* the reaction Rh(acac)(CO)* → Rh(acac)* + CO* on Al/Rh-terminated RhAl(110), acac: acetylacetonate: harmonic transition-state theory on rev-vdW-DF2 (remark: this method missed its lab check on barriers; an earlier saddle may be higher) base-10 logarithm of the forward reaction rate constant in s⁻¹ at 200 °C 7.7, base-10 logarithm of the forward reaction rate constant in s⁻¹ at 300 °C 8.5, base-10 logarithm of the forward reaction rate constant in s⁻¹ at 400 °C 9.1, log10 of the backward rate constant in site⁻¹ s⁻¹ at 300 °C and unit coverages 9.9